## BaLaAu2Sn2 (space group P-3m1), (11-20) surface, 9.6 Å film
GGA-PBEsol results
work function: 3.62 eV

## TaZr₄N₄ (001) surface (space group I4/m, tetragonal), 9.2 Å thick film
GGA-PBEsol results
work function: 3.00 eV

## MoCoGe, (001) film, about 14 Å thick (on the ordered crystal's own axes), with Ta for the outermost Mo
r2SCAN meta-GGA results
remark: doubtful: the cells may be in different spin or electronic states, so their differences needn't come from the stated change
net magnetic moment: 0.19 μB/atom

## Al₄PtRh₃ (110) surface (space group P4/mmm, tetragonal), 4.1 Å thick film
GGA-PBEsol results
density of states within about 0.2 eV of the Fermi level: 0.521 states/eV per atom

## Cu₂GeSSe₂ (100) surface (space group Cmc2₁, orthorhombic), 17.3 Å thick film
GGA-PBEsol results
electron affinity: 4.46 eV

## Zr₄CN₂O (space group Cmmm, orthorhombic)
DFT-LDA results
density of states within about 0.4 eV of the Fermi level: 0.287 states/eV per atom

## orthorhombic MnKF₃ (space group Pnma, orthorhombic), Fe incorporated on the Mn sublattice (FeMn), 1 of 8 replaced
r²SCAN+rVV10 results
remark: not the ground state
computed widest gap near the Fermi level: 1.322 eV
computed gap between filled and empty levels: 1.322 eV

## YCu2BiO2Se2 (space group P4mm), La substituting for Y, 1 in 4
GGA-PBEsol results
substitution energy: 0.00 eV

## ZnMg₂Si (010) surface (space group Amm2, orthorhombic), 11.7 Å thick film
WC results
remark: doubtful: it includes the strain energy of another functional's geometry
surface energy: 1.08 J/m2

## Ti2Nb2CN3 (space group P4mm), O substituting for N (site 3 of 3), 1 in 12
HSE06 hybrid DFT results
density of states within about 0.4 eV of the Fermi level: 0.347 states/eV per atom

## GaIr₃La₂ (space group R3̄m, rhombohedral), Ni incorporated on the Ir sublattice (NiIr), 1 of 12 replaced
BEEF-vdW results
density of states within about 0.4 eV of the Fermi level: 0.565 states/eV per atom

## MgHfPt2Bi2 (space group Fdd2), Zr substituting for Hf, 1 in 4
r2SCAN meta-GGA results
substitution energy: -0.30 eV

## NaLaTi2O6 (space group R3), neutral Ti-on-La antisite, 40-atom cell
rSCAN results
computed widest gap near the Fermi level: 2.192 eV
computed gap between filled and empty levels: 0.672 eV

## AgCrTe2 (space group R-3m)
r²SCAN+rVV10 results
net magnetic moment: 0.75 μB/atom

## ordered MgSn₀.₅Si₀.₅As₂ (space group I4̄, tetragonal), In incorporated on the Mg sublattice (InMg) (site 2 of 2), 1 of 10 replaced
r2SCAN meta-GGA results
substitution energy: 1.69 eV

## SbSe₂ (space group C2/m, monoclinic), two-dimensional (2D) nanosheet, 2 monolayers
HSE06+D3 results
mean distance to the nearest neighbour: 2.493 Å
height between the outermost atoms: 8.550 Å
mean spacing of the layers: 5.411 Å